Compound  Functional  Closest Cu separation at the diffusion saddle point (lowest-barrier hop) [angstrom]  h_TS of the easiest hop (zero at the clean surface's outermost atom) [angstrom]  Bader charge at the saddle point for the most favorable hop [e]  Absolute Hirshfeld spin moment of the adatom at the saddle point of the easiest hop [μ_B]
Co/Cu(110) (single adatom, 3% biaxial tensile strain)  r²SCAN+rVV10  2.32  1.06  0.17  2.07